FrNaHgF$_6$ [P312, trigonal] by r2SCAN -> energy separation to the next valence band of the same spin 0.00 eV
Cs$_2$NbCl$_4$F$_2$ [I4/mmm, tetragonal] by r2SCAN+rVV10 -> energy separation to the next valence band of the same spin 2.32 eV
C$_7$H$_8$BrCuNO [P$\bar{1}$, triclinic] by r2SCAN+rVV10 -> energy separation to the next valence band of the same spin 0.01 eV
Rb$_3$La$_2$CeS$_6$ [C2/m, monoclinic] by r2SCAN+rVV10 -> energy separation to the next valence band of the same spin 2.04 eV, energy distance to the opposite-spin VBM 2.02 eV
RhF5 [C2/c] by r2SCAN+rVV10 -> energy separation to the next valence band of the same spin 0.00 eV
KPuH2Br8 [P-1] by r2SCAN+rVV10 -> energy separation to the next valence band of the same spin 0.01 eV
C$_8$H$_{10}$MnN$_4$O$_6$ [P2$_1$/c, monoclinic] by r2SCAN+rVV10 -> energy separation to the next valence band of the same spin 0.12 eV
Cs$_2$MnSnTe$_4$ [Fddd, orthorhombic] by r2SCAN+rVV10 -> energy separation to the next valence band of the same spin 0.00 eV
BiNiSbO$_6$ [P4$_2$nm, tetragonal] by r2SCAN+U -> energy separation to the next valence band of the same spin 0.00 eV
TlHg2UCl6 [Fm-3m, No. 225] by r2SCAN+U -> energy separation to the next valence band of the same spin 0.00 eV
Ca$_2$AgPuO$_6$ [C2/m, monoclinic] by r2SCAN -> energy separation to the next valence band of the same spin 0.28 eV
PdCrSbO$_6$ [P4$_2$nm, tetragonal] by r2SCAN+U -> energy separation to the next valence band of the same spin 0.00 eV
Ce$_2$SCl$_4$ [C2/c, monoclinic] by r2SCAN+U -> energy separation to the next valence band of the same spin 0.00 eV, energy distance to the opposite-spin VBM 1.00 eV
AcCoTcO6 [P312] by r2SCAN+U -> energy separation to the next valence band of the same spin 0.78 eV
RbFeCl3·2H2O [Pcca] by r2SCAN+U -> energy separation to the next valence band of the same spin 0.00 eV
C$_{26}$H$_{28}$CoN$_4$O$_{12}$ [P$\bar{1}$, triclinic] by r2SCAN+rVV10 -> energy separation to the next valence band of the same spin 0.05 eV, energy distance to the opposite-spin VBM 0.36 eV